DFT results

r2SCAN run on amorphous In-Zn oxide (In:Zn = 5:1), O atom (bonded to 3 In; 3.50 Å from the defect) at an O vacancy (charge 0; the missing O was bonded to 4 In; nearest metals In at 1.8 Å, In at 2.0 Å, In at 2.8 Å, In at 2.8 Å and In at 3.7 Å) (remark: not checked against measurements; a learned potential made the glass; the structure isn't a minimum in HSE06; it may ionize in a larger cell; includes a lasting rearrangement of the glass; with the core hole its sign may differ) finished: initial-state O 1s binding-energy shift (relative to its element's mean in the defect-free film) = -0.27 eV, initial-state O 1s binding-energy shift (relative to the same atom without the defect) = -0.14 eV
r2SCAN run on underdense amorphous InGaZnO4 of density 4.75 g/cm³, O atom (bonded to 2 In and 2 Zn; 3.76 Å from the defect) at interstitial H (charge -1; as H on metal; nearest metals In at 1.9 Å, Zn at 1.9 Å, In at 2.3 Å, Ga at 3.1 Å and In at 3.3 Å) (remark: not checked against measurements; a learned potential made the glass; usually not the lowest form at this charge; includes a lasting rearrangement of the glass; without the cell's charged background, about 0.2 eV higher per unit of positive charge; with the core hole its sign may differ) finished: initial-state O 1s binding-energy shift (relative to its element's mean in the defect-free film) = 0.64 eV, initial-state O 1s binding-energy shift (relative to the same atom without the defect) = 0.12 eV